Within HISS, a (110) film of Au3Sn2Sb (about 13 Å thick (on the ordered crystal's own axes), with Ge for the outermost Sn) is found to have a WF of 4.75 eV.
Within MEAM (force field), NiFe$_{4}$Mn [Amm2] is found to have an atomic volume of 11.8 Å³/atom.
The (11-20) surface plane of SnGeSeTe [R3m] (8.4 Å film) was studied in HSEsol, where its calculated energy band gap equals 1.17 eV.
A neutral vacant Mg site (site 1 of 2) in Zn$_{2}$CdMg$_{3}$O$_{6}$ [C222] (48-atom cell, from the pure elements) was studied in GGA-PBEsol, where its formation enthalpy equals 8.35 eV.
A 2D sheet of PtZrSe$_{2}$Te$_{2}$ [Cm] (2 layers) was studied in r2SCAN+D3(BJ) (remark: doubtful), where its ionization potential equals 5.08 eV.
Within HSE, In replacing Y in ScY$_{3}$O$_{6}$ [R-3] (1 in 12) is found to have a ΔE$_{sub}$ of 5.64 eV.
Within r²SCAN, vanadium replacing Pt in L10 PtNi [P4/mmm] (1 in 16) (remark: doubtful) is found to have a cell parameter a of 2.699 Å, a unit-cell edge length c of 3.578 Å, an avg. dopant–NN distance (12 neighbors) of 2.605 Å and a relative change in volume per atom of -0.692 %.
Within LDA, P replacing Te (site 1 of 4) in GeSc$_{2}$Te$_{4}$ [R3m] (25% P) is found to have a mean density of states in a window of roughly ±0.4 eV centred on E$_{F}$ of 0.288 states/eV per atom.
The (100) surface plane of BiZrHf [Pnma] (11.2 Å film) was studied in SevenNet-l3i5 (machine-learned potential), where its E$_{surf}$ equals 1.19 J/m2.
The (10-10) surface of PdNi3 [R-3m] (5.9 Å film) was studied in SOGGA (remark: doubtful: it includes the strain energy of another functional's geometry), where its E$_{surf}$ equals 2.37 J/m2.
The (110) surface of Ti2CoIn [C2/m] (9.0 Å film) was studied in HSE, where its WF equals 3.21 eV.
Within SG4, HgCu$_{2}$GeTe$_{4}$ [Pmn2$_{1}$] is found to have a calculated energy band gap of 0.00 eV.
Within r²SCAN, the (110) surface plane of Ir$_{3}$Ti$_{2}$Ca [P4/mmm] (8.6 Å film) is found to have an E$_{surf}$ of 1.85 J/m2.
Within PET-OMAD-S (machine-learned potential), the (100) surface plane of AlHf$_{2}$ [I4/mcm] (13.5 Å film) is found to have an E$_{surf}$ of 2.09 J/m2.
Within HSE, a neutral Ta vacancy in LaTaN2O [Pbcm] (40-atom cell, from the pure elements) (remark: doubtful: it includes the strain energy of another functional's geometry) is found to have a formation enthalpy of 14.80 eV.
The (110) surface of Ta2Ir2AlSb [I-42d] (8.6 Å film) was studied in HSEsol (remark: doubtful: it includes the strain energy of another functional's geometry), where its E$_{surf}$ equals 2.60 J/m2.
The (110) surface plane of KRbBrI [P4/mmm] (10.4 Å film) was studied in r²SCAN, where its ionization potential equals 5.99 eV.
The (110) surface plane of PdW$_{4}$Ta$_{5}$ [P4/mmm] (9.1 Å film) was studied in GGA-PBEsol, where its WF equals 4.77 eV.
The (100) surface plane of Co$_{2}$RhNb$_{2}$ [P4/mbm] (13.5 Å film) was studied in HSE, where its mean density of states in a window of roughly ±0.2 eV centred on E$_{F}$ equals 0.546 states/eV per atom.
Within r²SCAN, Y replacing Mo (12-fold site) in Mo$_{3}$B$_{2}$ [P4/mbm] (4.17% Y) is found to have a mean density of states in a window of roughly ±0.4 eV centred on E$_{F}$ of 0.486 states/eV per atom.
Within r2SCAN+SOC, AlGa$_{3}$Ba [I4mm] is found to have an atomic volume of 22.7 Å³/atom.
Within SOGGA, the (11-20) surface plane of CuY$_{2}$As$_{2}$ [P6$_{3}$/mmc] (6.1 Å film) is found to have a WF of 3.52 eV.
Neutral Cu on the Ga site in GaMnCuS$_{3}$ [P1] (36-atom cell, from the pure elements) was studied in PET-OMat-S+D3(BJ) (machine-learned potential), where its formation enthalpy equals 1.14 eV.
Within AM05, Pd$_{2}$ZrSb [P6$_{3}$/mmc] is found to have a mean density of states in a window of roughly ±0.4 eV centred on E$_{F}$ of 0.557 states/eV per atom.